{"formula": "CoGa2Al6", "sg": "Immm", "case": "(001) surface, 12.5 Å film", "xc": "LDA", "work function [eV]": 4.55}
{"formula": "ZrTiMo2C4", "sg": "P-1", "xc": "r2SCAN", "electronic DOS in a window of about ±0.4 eV centered on the Fermi energy [states/eV per atom]": 0.325}
{"formula": "orthorhombic ordered Ti4Al2.5Ga0.5", "sg": "Immm", "xc": "HSE06", "V/N [Å3/atom]": 16.0}
{"formula": "orthorhombic Ti2ZnGe3 (titanium zinc germanide)", "sg": "Amm2", "xc": "r2SCAN", "ΔH_f [eV per atom]": -0.40}
{"formula": "Mg2Y", "sg": "I41/amd", "case": "(001) surface, 13.8 Å film", "xc": "HSE06", "remark": "doubtful: it includes the strain energy of another functional's geometry", "surface energy per unit area [J m⁻²]": 0.89}
{"formula": "triclinic Sr2B2S5", "sg": "P1", "xc": "DD-r2SCANH", "calculated largest spacing between adjacent energy levels near the Fermi level [eV]": 4.781, "calculated energy separation between the highest filled and lowest empty states [eV]": 4.781}
{"formula": "Rb2Ag2HfTe4", "sg": "C222", "xc": "PBEsol", "hole eff. mass (directional harmonic avg.) [mₑ]": 0.629, "Voigt–Reuss–Hill shear modulus [GPa]": 11.06, "modulus of elasticity (Hill average) [GPa]": 28.40, "frequency of the highest optical mode at Γ in the computed cell [cm^-1]": 192.2, "Poisson's ratio ν_H in the Hill approximation": 0.284, "longitudinal sound velocity v_l (polycrystalline) [km/s]": 2.487}
{"formula": "orthorhombic intermetallic LaNi3Cu", "sg": "Imma", "case": "neutral vacancy on the nickel sublattice (8-fold site), 30 atoms per supercell", "xc": "WC", "electronic DOS in a window of about ±0.4 eV centered on the Fermi energy [states/eV per atom]": 0.885}
{"formula": "Ti2Nb2CN3", "sg": "P4mm", "case": "(110) surface, 6.5 Å film", "xc": "HSE06", "work function [eV]": 2.85}
{"formula": "tetragonal intermetallic Rh5Pd", "sg": "P4/mmm", "xc": "r2SCAN", "V/N [Å3/atom]": 13.9}
{"formula": "tetragonal intermetallic CaMgIn", "sg": "I4/mmm", "case": "neutral hydrogen at an interstitial site, 30-atom cell, chemical potentials of the pure elements", "xc": "PBEsol", "defect formation enthalpy ΔH_f [eV]": -0.30}
{"formula": "tetragonal Ga2Al5Sb7 (gallium aluminum antimonide)", "sg": "I-4m2", "xc": "HSE06", "calculated largest spacing between adjacent energy levels near the Fermi level [eV]": 1.403, "calculated energy separation between the highest filled and lowest empty states [eV]": 1.403}
{"formula": "SiSbSe3", "case": "neutral vacancy on the selenium sublattice in a sheet, 30 atoms per supercell", "xc": "LDA", "remark": "doubtful", "ionization potential [eV]": 5.24}
{"formula": "(110)-oriented tetragonal intermetallic RuIr3 surface", "sg": "P4/mmm", "case": "film 3.8 angstroms in thickness", "xc": "r2SCAN+SOC", "surface energy per unit area [J m⁻²]": 3.13}
{"formula": "monoclinic Ga3TeSeS", "sg": "Cm", "xc": "HSE06+D3", "calculated direct band gap [eV]": 1.802}
{"formula": "Y2ScRh3", "case": "(010) film, about 14 Å thick ({110} on the underlying cubic axes), with Ir for the outermost Rh", "xc": "HISS+SOC", "calculated band gap [eV]": 0.00}
{"formula": "(110)-oriented tetragonal intermetallic Y2PdGa surface", "sg": "P4/mmm", "case": "film 4.9 angstroms in thickness", "xc": "WC", "remark": "doubtful: it includes the strain energy of another functional's geometry", "surface energy per unit area [J m⁻²]": 1.19}
{"formula": "(110)-oriented tetragonal intermetallic Hf2Nb2Zn surface", "sg": "I4/mmm", "case": "film 9.4 angstroms in thickness", "xc": "HSE06", "electronic DOS in a window of about ±0.2 eV centered on the Fermi energy [states/eV per atom]": 0.623}
{"formula": "(010)-oriented monoclinic GeO2 surface", "sg": "Cc", "case": "film 13.4 angstroms in thickness", "xc": "r2SCAN", "remark": "doubtful: the cells may differ in a second way, such as a distortion that only some of them made, so their differences needn't come from the stated change", "calculated direct band gap [eV]": 2.974, "measured": "bulk GeO2 (rutile, P42/mnm): band gap = 4.68 eV"}
{"formula": "tetragonal BaMn2Ge2 (barium manganese germanide)", "sg": "I4/mmm", "case": "(100) slab, film 4.0 angstroms in thickness", "xc": "r2SCAN", "work function [eV]": 3.04}
{"formula": "(0001)-oriented trigonal intermetallic Pt2NiCu9 surface", "sg": "P-3m1", "case": "film 12.5 angstroms in thickness", "xc": "EAM (force field)", "surface energy per unit area [J m⁻²]": 2.14}
{"formula": "tetragonal Au4GeO4", "sg": "P42/n", "xc": "r2SCAN0", "calculated band gap [eV]": 2.20}
{"formula": "monoclinic Ca6S5 (calcium sulfide)", "sg": "C2/m", "case": "(010) slab, film 17.9 angstroms in thickness", "xc": "HISS", "conduction band minimum below the vacuum level [eV]": 1.96}
{"formula": "tetragonal intermetallic Mg2TaPt3", "sg": "P4/mmm", "case": "zinc-for-magnesium substitution, on 1 of 8 sublattice sites", "xc": "r2SCAN", "electronic DOS in a window of about ±0.4 eV centered on the Fermi energy [states/eV per atom]": 0.395}
{"formula": "Nb2Si3C5", "sg": "P3m1", "xc": "LDA", "electronic DOS in a window of about ±0.4 eV centered on the Fermi energy [states/eV per atom]": 0.351}
{"formula": "monoclinic CaBi2O4 (calcium bismuth oxide)", "sg": "C2/m", "xc": "v2-sregTM", "calculated largest spacing between adjacent energy levels near the Fermi level [eV]": 1.886, "calculated energy separation between the highest filled and lowest empty states [eV]": 1.886}
{"formula": "orthorhombic intermetallic VCu5Al2", "sg": "Pmmm", "xc": "r2SCAN+rVV10", "electronic DOS in a window of about ±0.4 eV centered on the Fermi energy [states/eV per atom]": 0.285, "maximum local spin moment [μ_B]": 1.946}
{"formula": "tetragonal BaRuIrGe2 (barium ruthenium iridium germanide)", "sg": "I-4m2", "case": "neutral vacancy on the ruthenium sublattice, 25 atoms per supercell", "xc": "HSE06", "electronic DOS in a window of about ±0.4 eV centered on the Fermi energy [states/eV per atom]": 0.336}
{"formula": "Sc2HfIn", "sg": "P4/mmm", "xc": "PET-OMat-S (machine-learned potential)", "bulk modulus B [GPa]": 71}
{"formula": "hexagonal MgO (magnesium oxide)", "sg": "P63mc", "case": "(11-20) slab, film 6.5 angstroms in thickness", "xc": "SevenNet-l3i5 (machine-learned potential)", "surface energy per unit area [J m⁻²]": 1.28, "measured": "MgO (Fm-3m): surface energy = 1.2 J/m² (298 K)"}
{"formula": "hexagonal CaZnGe (calcium zinc germanide)", "sg": "P-62m", "case": "(10-10) slab, film 11.9 angstroms in thickness", "xc": "r2SCAN", "surface energy per unit area [J m⁻²]": 1.10}
{"formula": "monoclinic Pb2CdO2I2", "sg": "C2/m", "case": "freestanding sheet, 1-layer-thick film", "xc": "LDA", "conduction-band effective mass [mₑ]": 0.36}